Computed values

a-InGaZnO4 (low density, 5.53 g/cc), O atom (bonded to 3 In; 3.48 Å from the defect) at interstitial H (charge -1; as a hydroxyl; nearest metals In at 2.6 Å, Ga at 2.6 Å, Ga at 3.1 Å, In at 3.3 Å and Ga at 3.4 Å) by LAK on r²SCAN geometries (remark: such values missed their lab check; a learned potential made the glass; metals trap two of the electrons, and in HSE06 such forms are almost never as stable as charge +1) → oxygen-17 quadrupolar coupling C_Q 2.89 MHz